- Au2InSn3 in P-6m2, neutral Sn-on-In antisite, 36-atom cell: r²SCAN mean outward shift of the defect site's first shell of neighbours 0.014 Å, largest shift of a host atom 0.082 Å
- Mg4RhPd2Ag in R-3m, neutral Rh vacancy, 32-atom cell: r²SCAN mean outward shift of the defect site's first shell of neighbours -0.006 Å, largest shift of a host atom 0.046 Å